Computed values

HfGe (space group Cmcm)
functional: r²SCAN
G: 67 GPa
elastic modulus: 172 GPa

hexagonal Nb4V3Cr3Si2 (space group #187)
functional: r²SCAN
G: 102 GPa
elastic modulus: 264 GPa

tetragonal Cr3Ir2Au2 (space group #139)
functional: r²SCAN
G: 71 GPa
elastic modulus: 187 GPa

CaF2-type nickel disilicide
functional: LDA
G: 55 GPa
elastic modulus: 148 GPa

triclinic Be6PbGe5P12 (space group #1)
functional: r²SCAN
G: 66 GPa
elastic modulus: 158 GPa

rhombohedral YInS2 (space group #166)
functional: r²SCAN+rVV10
G: 27 GPa
elastic modulus: 69 GPa

monoclinic Ag2MgSn3Se4S4 (space group #12)
functional: r²SCAN
G: 23 GPa
elastic modulus: 62 GPa

triclinic LiCa2Mg2AlN4 (space group #2)
functional: r²SCAN
G: 82 GPa
elastic modulus: 197 GPa

GdAsO4 (space group P21/c)
functional: r²SCAN
G: 54 GPa
elastic modulus: 141 GPa

Th2O2TeS (space group P4/nmm)
functional: r²SCAN+rVV10
G: 45 GPa
elastic modulus: 108 GPa

NaAg3Ge2O6 (space group C2/m)
functional: r²SCAN
G: 48 GPa
elastic modulus: 130 GPa

cubic Co2ZnGe (space group #225)
functional: r²SCAN
G: 84 GPa
elastic modulus: 219 GPa

Li2CdSnSe4 (space group I-42m)
functional: r²SCAN+rVV10
G: 14 GPa
elastic modulus: 38 GPa

NiAlSi (space group P3m1)
functional: r²SCAN
G: 59 GPa
elastic modulus: 156 GPa

tetragonal BaMgSb (space group #129)
functional: r²SCAN
G: 20 GPa
elastic modulus: 49 GPa

monoclinic magnesium scandium selenide (MgSc2Se4) (space group #14)
functional: r²SCAN
G: 30 GPa
elastic modulus: 77 GPa

trigonal Ti2GeO6 (space group #150)
functional: r²SCAN
G: 108 GPa
elastic modulus: 279 GPa

rhombohedral ordered CdSe0.5S0.5 (space group #166)
functional: r²SCAN+rVV10
G: 38 GPa
elastic modulus: 98 GPa

hexagonal LiIr (space group #194)
functional: r²SCAN+rVV10
G: 68 GPa
elastic modulus: 178 GPa

V3Ni10Zn (space group C2/m)
functional: r²SCAN
G: 99 GPa
elastic modulus: 259 GPa

monoclinic Sr3As8Te3 (space group #11)
functional: r²SCAN+rVV10
G: 13 GPa
elastic modulus: 35 GPa

monoclinic KBa4Sr3Bi3Te3 (space group #11)
functional: r²SCAN+rVV10
G: 15 GPa
elastic modulus: 37 GPa

hexagonal Zr7PtB8N2 (space group #187)
functional: r²SCAN
G: 161 GPa
elastic modulus: 393 GPa

K3PtF (space group Pm-3m)
functional: r²SCAN
G: 15 GPa
elastic modulus: 38 GPa

monoclinic Na2ZnSiSe3S (space group #7)
functional: r²SCAN+rVV10
G: 13 GPa
elastic modulus: 33 GPa

K24Mg3HgI32 (space group Pm-3m)
functional: r²SCAN+rVV10
G: 7 GPa
elastic modulus: 17 GPa

pyrochlore Sn2Ta2O7
functional: r²SCAN
G: 92 GPa
elastic modulus: 234 GPa

tetragonal Rb2Ba22Si8O39 (space group #83)
functional: r²SCAN
G: 33 GPa
elastic modulus: 87 GPa

orthorhombic Cs2Te2 (space group #64)
functional: r²SCAN+rVV10
G: 7 GPa
elastic modulus: 18 GPa

cubic Zr3Zn3N (space group #227)
functional: r²SCAN
G: 87 GPa
elastic modulus: 215 GPa

trigonal cadmium metaarsenate (CdAs2O6) (space group #162)
functional: r²SCAN
G: 69 GPa
elastic modulus: 181 GPa

tetragonal NaTa9Bi2 (space group #123)
functional: r²SCAN
G: 35 GPa
elastic modulus: 95 GPa